First-principles data

* Ag3 As1 Se4 (Pmn2_1), (100) face, 4.0 Å film: HSE06 computed bandgap energy 1.2 eV
* Al9 Ca1 Sr4 (R-3m), Ga substituting for Al (GaAl) (site 1 of 3), 11.1% Ga: r²SCAN mean density of states in a window of roughly ±0.4 eV centred on EF 0.426 states/eV per atom